MACE-MPA-0 (machine-learned potential) run on ordered Ta0.5Nb0.5Ru2Rh (Pmm2), neutral Nb-site vacancy, supercell size: 32 atoms, reference: pure elements finished: E_f = 4.05 eV
PET-MAD-S 1.6 (machine-learned potential) run on yttrium scandium indium nitride YSc3In2N6 (P3m1), neutral Sc-on-In antisite defect (site 1 of 2), supercell size: 48 atoms, reference: pure elements finished: E_f = -4.38 eV
DFT-r2SCAN run on ScPt2Zn3 intermetallic (P6/mmm), neutral Zn-site vacancy, supercell size: 36 atoms, reference: pure elements finished: E_f = 1.05 eV
DFT-r2SCAN run on tantalum aluminum silicide Ta5AlSi2 (I4/mcm), neutral H in an interstitial position, supercell size: 32 atoms, reference: pure elements finished: E_f = -0.48 eV
DFT-PBEsol run on MgCdZn2Se4 (Pmm2), neutral Se interstitial, 32-atom cell, from the pure elements finished: E_f = 1.32 eV
SOGGA run on tin bismuth telluride Sn3BiTe4 (R-3m), neutral O in an interstitial position, supercell size: 32 atoms, reference: pure elements (remark: doubtful: it includes the strain energy of another functional's geometry) finished: E_f = -1.73 eV
MS-PBEl run on CaLa2Si2 (P4/mbm), neutral B interstitial, 30-atom cell, from the pure elements (remark: doubtful: it includes the strain energy of another functional's geometry) finished: E_f = 1.21 eV
PET-OMat-S (machine-learned potential) run on scandium platinum selenide Sc6PtSe2 (P-62m), neutral Se self-interstitial, supercell size: 27 atoms, reference: pure elements finished: E_f = -0.09 eV
DFT-PBEsol run on MnRh4AuGa2 intermetallic (P4/mmm), neutral Mn-site vacancy, supercell size: 32 atoms, reference: pure elements finished: E_f = 2.23 eV
DFT-HSE06 run on SrAl intermetallic (Cmcm), neutral Sr-site vacancy, Al-rich environment, 32 atoms per supercell (remark: doubtful: it includes the strain energy of another functional's geometry) finished: E_f = 0.60 eV
DFT-PBEsol run on Au5Ag2Cu (C2/m), neutral Ag-on-Au antisite (next to 8 Au and 4 Cu), 32-atom cell, from the pure elements finished: E_f = -0.02 eV
DFT-PBEsol run on Ag4Al3 intermetallic (R3), neutral Al-site vacancy, Ag-rich environment, 28 atoms per supercell finished: E_f = 0.30 eV
DFT-HSE06 run on hafnium copper silicide Hf4CuSi (P4/mcc), neutral O in an interstitial position, supercell size: 24 atoms, reference: pure elements (remark: doubtful: it includes the strain energy of another functional's geometry) finished: E_f = -4.23 eV
DFT-PBEsol run on lithium strontium selenide Li2SrSe2 (P-3m1), neutral Sr self-interstitial, supercell size: 30 atoms, reference: pure elements finished: E_f = 2.37 eV
DFT-r2SCAN run on Pt12AgZn3 intermetallic (P4/mmm), neutral Zn-site vacancy (site 2 of 2), supercell size: 32 atoms, reference: pure elements finished: E_f = 2.08 eV
GAM run on Pd2Au3AgIn3 intermetallic (P-62m), neutral Ag-on-In antisite defect, supercell size: 27 atoms, reference: pure elements (remark: doubtful: it includes the strain energy of another functional's geometry) finished: E_f = 0.48 eV
DFT-HSE06 run on Hf3Zr3AlBi2 (P-62m), neutral Zr-on-Bi antisite, 27-atom cell, from the pure elements (remark: doubtful: it includes the strain energy of another functional's geometry) finished: E_f = 3.72 eV
MACE-MPA-0 (machine-learned potential) run on Zr6CN2 (P-31m), neutral Zr-site vacancy, supercell size: 27 atoms, reference: pure elements finished: E_f = 3.64 eV
DFT-HSE06 run on hafnium titanium germanide HfTiGe (I4/mmm), neutral Ge-on-Hf antisite defect, supercell size: 30 atoms, reference: pure elements (remark: doubtful: it includes the strain energy of another functional's geometry) finished: E_f = 3.07 eV
MACE-MPA-0 (machine-learned potential) run on huntite-type Al3ErB4O12, neutral B-site vacancy (site 2 of 2), supercell size: 40 atoms, reference: pure elements finished: E_f = 10.40 eV
DFT-PBEsol run on AgGaGeSe4 (I-4), neutral Ga vacancy, 56-atom cell, from the pure elements finished: E_f = 3.21 eV
SevenNet-l3i5 (machine-learned potential) run on chromium nickel telluride CrNi3Te4 (P-43m), neutral Ni-on-Cr antisite defect, supercell size: 32 atoms, reference: pure elements finished: E_f = -0.25 eV
MACE-MPA-0 (machine-learned potential) run on CaLa2CBi (P4/mmm), neutral C vacancy, 30-atom cell, from the pure elements finished: E_f = 0.84 eV
PET-OMat-S+D3(BJ) (machine-learned potential) run on LiCsSeO4 (F-43m), neutral Li-site vacancy, supercell size: 56 atoms, reference: pure elements finished: E_f = 4.29 eV
rVV10 run on ReTa2S5Se (Cm), neutral Ta-site vacancy, supercell size: 36 atoms, reference: pure elements finished: E_f = 6.06 eV
DFT-HSE06 run on Mg3ZrIr4 intermetallic (Im-3m), neutral Ir-on-Zr antisite defect, supercell size: 32 atoms, reference: pure elements (remark: doubtful: it includes the strain energy of another functional's geometry) finished: E_f = 4.03 eV
r2SCAN+D3(BJ) run on SbGaTe3 (P-1), neutral Sb-on-Te antisite defect (site 2 of 3), supercell size: 30 atoms, reference: pure elements finished: E_f = 0.88 eV
DFT (LDA) run on lead aluminum zirconium oxide PbAl2ZrO6 (R3), neutral Zr-on-Pb antisite defect, supercell size: 70 atoms, reference: pure elements (remark: doubtful: it includes the strain energy of another functional's geometry) finished: E_f = -0.98 eV
DFT-r2SCAN run on ZrAgCu intermetallic (P-6m2), neutral Zr-on-Ag antisite defect, supercell size: 36 atoms, reference: pure elements finished: E_f = 1.22 eV
DFT-HSE06 run on Pt6Ga8Si (R-3), neutral Ga vacancy (6-fold site), 30-atom cell, from the pure elements (remark: doubtful: it includes the strain energy of another functional's geometry) finished: E_f = 0.90 eV
DFT-PBEsol run on Ba5Pt2In intermetallic (Fmmm), neutral In-site vacancy, supercell size: 32 atoms, reference: pure elements finished: E_f = 1.23 eV
DFT (LDA) run on Na3AuIn2 intermetallic (Fd-3m), neutral In-on-Au antisite defect, supercell size: 24 atoms, reference: pure elements (remark: doubtful: it includes the strain energy of another functional's geometry) finished: E_f = 0.54 eV